Calculated properties

Task: estimate the PBEsol+DMFT at 600 K with a fixed double counting result for Co3AuN (Pm-3m) (double counting: fixed, kelvin: 600).
Answer: magnetic ions' share of the states at the poorer edge of the gap by DMFT, taken as 0 if there is no gap or a wide band sets it 0.0 %

Q: What does PBEsol+DMFT at 600 K with a fixed double counting give for RbCaFe4P4 (P4/mmm)?
A: The magnetic ions' share of the states at the poorer edge of the gap by DMFT, taken as 0 if there is no gap or a wide band sets it is 0.0 %.

Q: What does PBEsol+DMFT at 600 K with a fixed double counting give for Li2Ni12P7 (P-6) (double counting: fixed, kelvin: 600)?
A: The magnetic ions' share of the states at the poorer edge of the gap by DMFT, taken as 0 if there is no gap or a wide band sets it is 0.0 %.

Task: estimate the PBEsol+DMFT at 600 K with J = 0.3 eV and a fixed double counting result for rhombohedral LaNiO3 (j: 0.3, double counting: fixed, kelvin: 600).
Answer: magnetic ions' share of the states at the poorer edge of the gap by DMFT, taken as 0 if there is no gap or a wide band sets it 0.0 %